HSE predicts that Fe_Si in diamond cubic elemental silicon (charge -1, spin 5/2, about Td symmetry, nucleus: Si with 4 Si at 2.35 to 2.36 Å, 5.94 Å from the atom with the most spin, mean of 12 alike) (remark: the isotropic part lacks core polarization) has an isotropic HFCC of ²⁹Si of -3.13 MHz and an anisotropic part b of the silicon-29 hyperfine interaction (where A∥ = a + 2b) of -0.49 MHz.